When a substitutional mercury dopant (HgC) in C (Fd-3m, no. 227) (charge 0, spin 1, about C2v symmetry, nucleus: Hg with 4 C at 1.91 to 1.96 Å, part of the defect, 1.96 Å from the atom with the most spin) is calculated with HSE06 (remark: the isotropic part lacks core polarization), the principal ¹⁹⁹Hg hyperfine coupling smallest in magnitude is -794 MHz, the intermediate-magnitude principal value of the ¹⁹⁹Hg hyperfine tensor is -799 MHz and the largest-magnitude principal value of the ¹⁹⁹Hg hyperfine tensor is -1300 MHz.